Simulation summary

Within DFT-PBEsol, ordered Ta2.5Nb1.5Pt [Amm2] is found to have a density of states within about 0.4 eV of the Fermi level of 1.016 states/eV per atom, a shear modulus (Hill average) of 56.06 GPa, a Young's modulus (Hill average) of 154.7 GPa, a highest zone-centre vibration of the computed cell of 219.7 cm⁻¹, an energy of mixing from Nb4Pt and Ta4Pt in the Fmmm structure of 2.284 meV/atom and a Poisson's ratio (Hill average) of 0.380. Within DFT-HSE06, ordered Zr0.5Ti0.5Ta2Mo3 [C2/m] is found to have a density of states within about 0.4 eV of the Fermi level of 0.859 states/eV per atom. Within DFT-PBEsol, Ba3Lu2O7 [I4/mmm] (at 6 GPa) is found to have a density of states within about 0.4 eV of the Fermi level of 0.729 states/eV per atom. W2Co6Al3Cu [I4mm] was studied in DFT-HSE06, where its density of states within about 0.4 eV of the Fermi level equals 0.347 states/eV per atom.